ordered Ba₀.₅Sr₀.₅RuO₃ in Imm2, #44 / PBEsol / a-axis length: 5.573 Å / lattice parameter b: 7.883 Å / unit-cell parameter c: 5.614 Å / ρ_calc: 7.043 g/cm^3 / mean nearest-neighbor separation: 2.102 Å / shortest O nearest-neighbour distance: 1.981 Å
Zr₂InN MAX phase / r2SCAN / ρ_calc: 7.390 g/cm^3 / mean nearest-neighbor separation: 2.487 Å / a-axis length: 3.292 Å / unit-cell parameter c: 14.90 Å / mean bond length between the N site and its 6 nearest neighbours: 2.276 Å; vs experiment: density = 7.53 g/cm³ (theoretical density from lattice parameters), a = 3.27, c = 14.83 Å (MAX phase)
Li2Co3NbO8 in R-3m / PBEsol / V/N: 9.5 A^3/atom
ordered MgS₀.₂₅Se₀.₂₅Te₀.₅ in P1, #1 / PBEsol / electron band mass: 0.22 mₑ